First-principles data

tetragonal CoSiSr (P4/nmm), v_{Si}×, 24-atom cell, from the pure elements
functional: HSE06
remark: doubtful: it includes the strain energy of another functional's geometry
formation enthalpy: 3.62 eV

rhombohedral BaO3Ti, Mg_{Ba}, 1 in 9
functional: SevenNet-0 (machine-learned potential)
energy of substitution: 2.51 eV

TeSe2, neutral Se vacancy in a sheet, 36-atom cell, Se-rich
functional: r²SCAN
remark: doubtful: the cells may differ in a second way, such as a distortion that only some of them made, so their differences needn't come from the stated change
formation enthalpy: 0.33 eV

Ir2BiO6 (P-31m), (11-20) surface, 5.3 Å film
functional: HISS
remark: not the ground state
VBM depth below vacuum: 6.73 eV

monoclinic Cu2HgSSiTe3 (Cm), Sb_{Te} (site 1 of 2), 1 in 12
functional: PET-OMat-S+D3(BJ) (machine-learned potential)
energy of substitution: 0.65 eV

tetragonal Ag4Au4Pd (110) (I4/mmm), 12.2 Å film
functional: r²SCAN+SOC
remark: doubtful: it includes the strain energy of another functional's geometry
E_surf: 1.10 J/m2

trigonal F6KMnV (P312)
functional: HSE06
maximum local spin moment: 4.644 μ_B

Y2NiF8 (C2/m), (110) surface, 11.0 Å film
functional: r²SCAN
total magnetic moment per atom: 0.18 μB per atom

orthorhombic Fe2GeO5 (001) (Cmcm), 14.2 Å film
functional: r²SCAN
mean NN distance: 1.867 angstrom
film thickness (nucleus to nucleus): 12.56 angstrom
shortest interatomic distance d_min: 1.736 angstrom

monoclinic As4GePbZn2 (C2)
functional: PBEsol
cell volume per atom: 24.3 Å³ per atom

orthorhombic Al4Ga3MgSr2 (C222), Ca_{Sr}, 1 in 6
functional: HSE06
energy of substitution: 0.20 eV

orthorhombic FrHPo (010) (Amm2), 9.4 Å film
functional: mBEEF
remark: doubtful: it includes the strain energy of another functional's geometry
E_surf: 0.16 J/m2

monoclinic AsGa2In5Sb6 (Cm), v_{Ga}× (next to 4 Sb), 42-atom cell
functional: HSE06
remark: doubtful: a hybrid seldom loses a moment, so this one has probably kept a false state from its start
calculated occupied-unoccupied gap: 0.000 eV
net spin magnetization integrated over the cell: 0.000 μ_B
maximum local spin moment: 0.000 μ_B

rhombohedral C3NS4Y8 (R-3m), P_{S} (site 2 of 2), 1 in 8
functional: r²SCAN+rVV10+SOC
remark: doubtful: it includes the strain energy of another functional's geometry
energy of substitution: 1.87 eV

MgSc3Pt2 (Pmc21), neutral Pt vacancy (next to 4 Mg and 5 Sc), 24-atom cell, from the pure elements
functional: MS-PBEl
remark: doubtful: it includes the strain energy of another functional's geometry
formation enthalpy: 2.99 eV

orthorhombic Al5As3Sb2 (010) (Imm2), 10.4 Å film
functional: optPBE-vdW
CBM depth below vacuum: 4.55 eV

orthorhombic As3InPd4Sr2 (C222), Pt_{Pd} (site 1 of 3), 1 in 12
functional: LDA
N(E) within ~0.4 eV of EF: 0.532 states/eV per atom

tetragonal Ag3Ba2S2Se2 (I4/mmm)
functional: PBEsol
K0: 49 GPa

tetragonal Te2V3 (I4/mmm), S_{Te}, 1 in 10
functional: r²SCAN
N(E) within ~0.4 eV of EF: 0.696 states/eV per atom

orthorhombic AgAu2 (100) (Cmcm), 10.2 Å film
functional: HSE06
remark: doubtful
WF: 4.60 eV

K4ThO4 (C2/m)
functional: HSE06
calculated energy band gap: 2.53 eV

orthorhombic Ir6Mo5Ta (Pmm2)
functional: MS1
remark: doubtful: it includes the strain energy of another functional's geometry
excess enthalpy over a mechanical mixture of Pmma MoIr and Pmma TaIr: -7.822 meV/atom

monoclinic MoN2Ti3 (100) (C2/m), 12.7 Å film
functional: r²SCAN
WF: 3.32 eV

tetragonal Cd2GeSe4 (101) (I-42m), 21.0 Å film
functional: HSE06
E_surf: 0.22 J/m2